According to DFT-HSE06, Al2TaC3 (space group P-3m1) has an electronic density of states near the Fermi level (within about 0.2 eV) of 0.204 states/eV per atom, a VRH shear modulus G of 117.6 GPa, a Young's modulus E in the Hill approximation of 302.5 GPa, a C$_{11}$ of 447.2 GPa, a C$_{12}$ of 149.2 GPa and a C$_{13}$ of 121.4 GPa.
According to DFT (LDA), rhombohedral ZnGeAs$_{2}$ (zinc germanium arsenide) (space group R3m, no. 160) has an electronic density of states near the Fermi level (within about 0.2 eV) of 0.168 states/eV per atom and an average Fermi velocity of 4.735 10⁵ m/s.
At the BLYP level, orthorhombic NZn$_{2}$ (space group Pnnm, no. 58) shows an electronic density of states near the Fermi level (within about 0.2 eV) of 0.366 states/eV per atom.
According to DFT-PBEsol, cubic ordered Mg$_{0.5}$Zn$_{0.5}$Sr (space group Fm$\bar{3}$m, no. 225) has an electronic density of states near the Fermi level (within about 0.2 eV) of 0.732 states/eV per atom, an average Fermi velocity of 4.543 10⁵ m/s, a VRH shear modulus G of 14.66 GPa, a Young's modulus E in the Hill approximation of 36.42 GPa, a C$_{11}$ of 35.93 GPa and a C$_{12}$ of 17.31 GPa.
At the DFT (LDA) level, rhombohedral AgF$_{6}$Tc (space group R$\bar{3}$, no. 148) shows an electronic density of states near the Fermi level (within about 0.2 eV) of 1.723 states/eV per atom.
At the rev-vdW-DF2 level, monoclinic Mo$_{2}$Si$_{4}$TaTi (space group Pm, no. 6) shows an electronic density of states near the Fermi level (within about 0.2 eV) of 0.507 states/eV per atom.
At the DFT (LDA) level, AsP (space group P-3m1) (at 6 GPa) shows an electronic density of states near the Fermi level (within about 0.2 eV) of 0.186 states/eV per atom and an average Fermi velocity of 8.999 10⁵ m/s.
At the DFT-r2SCAN level, orthorhombic FrH$_{2}$Pt (space group Cmcm, no. 63) (remark: doubtful: the k-mesh, or the interpolation on it, may be too coarse) shows an electronic density of states near the Fermi level (within about 0.2 eV) of 0.155 states/eV per atom.
According to DFT (LDA), orthorhombic VSi$_{2}$ (vanadium disilicide) (space group Fddd, no. 70) (-1.5% (100) biaxial strain, out-of-plane dimension fixed) has an electronic density of states near the Fermi level (within about 0.2 eV) of 0.491 states/eV per atom.
According to mBEEF, LaIr (space group Cmcm) has an electronic density of states near the Fermi level (within about 0.2 eV) of 0.292 states/eV per atom and an average Fermi velocity of 2.664 10⁵ m/s.
According to DFT-HSE06, TiIr2Ga (space group Fm-3m) has an electronic density of states near the Fermi level (within about 0.2 eV) of 0.861 states/eV per atom and an average Fermi velocity of 2.527 10⁵ m/s.
According to DFT-PBEsol, orthorhombic Ba$_{2}$PdSr$_{3}$ (space group Immm, no. 71) ((001) in-plane biaxial strain of -2.4%) has an electronic density of states near the Fermi level (within about 0.2 eV) of 0.932 states/eV per atom, an E$_{strained}$ − E$_{unstrained}$ of 5.687 meV atom⁻¹ and an average of the two in-plane principal stresses (tension taken as positive) of -0.834 GPa.